| Crystal | Space group | System | Method | Result |
|---|---|---|---|---|
| Sn2TiBa3O9 | #164 | - | hybrid DFT (HSE06) | electronic dielectric constant 4.41; n 2.10; birefringence 0.006; normal-incidence reflectance below the band gap 0.126; optical polarizability 26.0 Å³ per formula unit |
| tau-boride Al3Co20B6 | - | - | DFT-PBEsol | plasma frequency of the majority-spin carriers 1.4 eV; e–ph coupling parameter λ_maj of majority-spin electrons 0.15; transport EPC parameter in the majority spin channel 0.16; ω_p for minority-spin electrons 1.3 eV; N(E_F) for minority spin 0.85 per eV per atom; electron-phonon coupling strength in the minority spin channel 0.63 |
| BaCo2P2O8 | #148 | temperature: 600 K | r²SCAN+U | median mean free path of heat-carrying phonons 6.0 nm; median v_g of heat-carrying phonons 2.7 km s⁻¹; median relaxation time of heat-carrying phonons 2.6 ps |
| Sn4C2O12P2 | #14 | - | DFT (r2SCAN) | C–O nearest-neighbor distance 1.25 Å; P–O nearest-neighbor distance 1.53 Å; Sn–O nearest-neighbor distance 2.08 Å |